Simulation summary

tetragonal tantalum arsenide (I4₁md), freestanding (001) thin film (t = 1.17 nm), 8 atomic layers, unlike faces with the top one Ta-terminated, with 8.4 O atoms/nm² adsorbed in an ordered layer on the top face, 300 K, current along the less conductive in-plane <100> axis / RPBE on rescaled r2SCAN geometries (remark: not checked against measurements; for the clean film: a lower magnetic state may have been missed) / ratio to the clean film's ballistic conductance (along the same crystal direction): 0.877
orthorhombic titanium disilicide (Fddd), freestanding (111) thin film (t = 0.87 nm), with a the shortest axis and c the longest, 14 atomic layers, both faces Si-terminated and cut 0.28 Å above the next Si layer, with 4.4 N atoms/nm² adsorbed in an ordered layer on the top face, 300 K, current along [1-10] / RPBE on rescaled r2SCAN geometries (remark: not checked against measurements; for the clean film: partly reconstructed from the ideal cut) / ratio to the clean film's ballistic conductance (along the same crystal direction): 0.926